First-principles data

When a neutral Ni-on-Ge antisite in InNiGe in F-43m (24-atom cell) is calculated with DFT-r2SCAN, the average displacement of first-nearest-neighbor atoms away from the defect site is 0.068 angstrom and the largest host-atom relaxation distance is 0.118 angstrom.
We ran mTASK on a neutral vacancy on the strontium sublattice (V(Sr)) (next to 4 Au and 8 P) in orthorhombic SrAuP in Pmmm, #47 (supercell size: 24 atoms) and found that its DOS near EF (about ±0.4 eV) is 0.229 states/eV per atom.
When tetragonal Co₂Fe in I4/mcm, #140 is calculated with DFT-PBEsol, the mean atomic volume is 11.0 A^3/atom.
We ran DFT-PBEsol on Lu substituting for Sc in ScCo4Sb2 in P42/mnm (1 in 4) and found that its substitution energy is -0.05 eV.
We ran DFT-PBEsol on a (11-20) slab of rhombohedral Sc₂PAs in R-3m, #166 (t_film = 3.8 Å) and found that its calculated E_gap is 0.62 eV.
When a (110) slab of cubic TiCrMnAl in F-43m, #216 (t_film = 8.4 Å) is calculated with DFT-PBEsol, the surface energy is 2.41 J m-2.
When a substitutional rhodium impurity at the cobalt site (Rh(Co)) in orthorhombic Hf₃Co in Cmcm, #63 (dopant: Rh, 16.7%) is calculated with DFT-PBEsol, the DOS near EF (about ±0.4 eV) is 1.139 states/eV per atom.
We ran DFT-HSE06 on the (010) surface of Sc2Se3 in P21/m (9.5 Å film) and found that its calculated direct band gap is 2.207 eV. In the lab, bulk Sc2Se3 (Fddd) shows a band gap of 2.13 eV.
When tetragonal Ti₄IrCo in P4/mmm, #123 is calculated with r²SCAN+rVV10, the calculated E_gap is 0.00 eV.
When Cl substituting for Se (site 4 of 4) in Se2F in P1 (6.25% Cl) is calculated with HISS, the calculated ε(lowest unoccupied) − ε(highest occupied) is 1.107 eV, the total spin magnetic moment of the cell is 1 μ_B and the largest on-site spin moment is 0.309 μ_B.
We ran DFT-PBEsol on Fe substituting for Sn in Ti5Sn3 in P63/mcm (1 in 12) and found that its substitution energy is 1.15 eV.
We ran DFT-HSE06 on a substitutional tungsten impurity at the zirconium site (W(Zr)) (site 1 of 2) in tetragonal HfZr₂TiN₄ in P4mm, #99 (1 of 8 replaced) and found that its substitution energy is 3.79 eV.